Calculated properties

Task: estimate the DFT (r2SCAN) result for Pt2InSe3 in R-3m.
Answer: formation energy -0.48 eV atom⁻¹

Q: What does DFT (r2SCAN) give for FeLaSi in P4/nmm?
A: The formation energy is -0.48 eV atom⁻¹.

Task: estimate the hybrid DFT (HSE06) result for Tl2MoSiF6 in Fm-3m.
Answer: formation energy -1.96 eV atom⁻¹

Q: What does r2SCAN+D4 give for Br₂Se₃ in C2/m?
A: The formation energy is 0.03 eV atom⁻¹.